Simulation summary

ordered InP$_{0.75}$As$_{0.25}$ (Pmm2, No. 25), substitutional Sn impurity at the As site, 1 out of 4; LDA; substitution energy E$_{sub}$ 1.45 eV
TiRb$_{2}$Cl$_{4}$Br$_{2}$ (I4/mmm, No. 139), substitutional Se impurity at the Cl site, 1 out of 16; WC (remark: doubtful: it includes the strain energy of another functional's geometry); substitution energy E$_{sub}$ 2.79 eV
β-MoB2 (R-3m), S substituting for B (site 2 of 2), 1 in 16; HSE06 (remark: doubtful: it includes the strain energy of another functional's geometry); substitution energy E$_{sub}$ 6.32 eV
NiAs-type AlAs, substitutional Li impurity at the Al site, 1 out of 18; HSE06 (remark: doubtful: it includes the strain energy of another functional's geometry); substitution energy E$_{sub}$ 0.30 eV
Zn$_{2}$Mg$_{2}$BaGe$_{2}$ (R$\bar{3}$m, No. 166), substitutional Sb impurity at the Ge site, 1 out of 8; HSE06 (remark: doubtful); substitution energy E$_{sub}$ -0.15 eV
Al$_{5}$Ag (P3m1, No. 156), substitutional In impurity at the Al site (site 6 of 10), 1 out of 40; LDA (remark: doubtful: it includes the strain energy of another functional's geometry); substitution energy E$_{sub}$ 0.65 eV
Co$_{7}$Zr$_{4}$Ge$_{6}$ (Im$\bar{3}$m, No. 229), substitutional Sn impurity at the Ge site, 1 out of 12; PET-OMat-S (machine-learned potential); substitution energy E$_{sub}$ 1.01 eV
SrRu2SiP (I4mm), Mn substituting for Ru, 1 in 10; vdW-DF2 (remark: doubtful: it includes the strain energy of another functional's geometry); substitution energy E$_{sub}$ 0.72 eV